{"formula": "interstitial O near the interface of amorphous La2O3 on amorphous SiO2", "case": "1.8 Å into the amorphous La2O3 from interface 1, bonded to 4 La at charge +2, bonded to 4 La at charge -2", "xc": "TASK", "remark": "one site in one model; the defect moves or rebonds away from this site; not converged with the cell's size; its depth differs with its charge; the same calculation in HSE06 missed its lab check", "+2/0 trap level above the valence band edge of amorphous La2O3 [eV]": 0.60}